Formula  Space group  Functional  Absorption cross section per particle volume (C$_{abs}$/V) for a small sphere immersed in water, 400 to 700 nm [μm²/μm³]  Absorption cross section per particle volume (C$_{abs}$/V) for a small sphere immersed in water, 700 to 1350 nm [μm²/μm³]
La2Cu3GaAl4  P-4m2  r2SCAN  15  6.9
Mo$_5$Nb$_6$Ge  Immm, No. 71  r2SCAN  9.4  3.1
Pt$_2$Y$_3$  R-3, No. 148  r2SCAN  24  5.6
TiZr$_3$  Pmmn, No. 59  r2SCAN  12  3.7
ZrSc$_4$Sb$_5$  Immm, No. 71  r2SCAN+rVV10  12  5.9
PdTi$_3$N  Cmcm, No. 63  r2SCAN  17  4.8
PbAg$_2$Cs$_3$Br$_9$  P-3m1, No. 164  r2SCAN+rVV10  7.0  24
MoGeSi  P4/nmm  r2SCAN  4.3  2.2
Sc3Ga2  I4/mcm  r2SCAN  18  4.6
Ir$_5$La$_7$  C2/m, No. 12  r2SCAN  12  6.9
AlCaC  R-3m, No. 166  r2SCAN+rVV10  13  15
CoIr3  R-3m  r2SCAN  8.7  1.8